Calculated properties

Calculations on the reaction Si-N + H2O → Si-OH + H-N of one molecule with one Si-N bond in non-crystalline Si2N2O (at the bond with the lowest transition state found) with r²SCAN+rVV10 (remark: barely checked against measurements; a learned potential made the glass; probably about 0.2 eV too low, to judge by coupled cluster on molecules) yield a reaction barrier measured from the molecule's most stable state beside the bond of 0.41 eV.

Calculations on SiCl3F adsorbed on Si-terminated C49-TiSi2(021) (axes a < c < b) with optB88-vdW//rev-vdW-DF2 (remark: the same calculation in rev-vdW-DF2 missed its lab check) yield an adsorption energy E_ads (negative = bound) of -0.44 eV and an E_f (vs. HF(g), SiH4(g), HCl(g), H2(g)) of -4.21 eV.

Calculations on the reaction Ru(cymene)(chd) → Ru(cymene)* + chd (Ru(cymene)(chd) = (1,3-cyclohexadiene)(p-cymene)ruthenium) on OH-terminated a-WO3 (4.1 OH/nm²) as a model for tungsten native oxide (1.46 nm² cell) with optB88-vdW//r²SCAN+rVV10 (remark: r2SCAN+rVV10 missed its lab check on barriers; a lower path may exist; from a constrained structure, not a true saddle; one patch of a glass that a learned potential made) yield a transition-state energy referenced to the reactants at infinite separation of 0.35 eV.

Calculations on the gas-phase dissociative ionization e⁻ + AlMe3(thf) → AlMe3⁺ + THF + 2 e⁻ (thf: tetrahydrofuran) with PBE0-D3(BJ)//ωB97X-D3(BJ) (remark: not checked against measurements) yield a thermochemical threshold Eth(0 K) of 9.67 eV.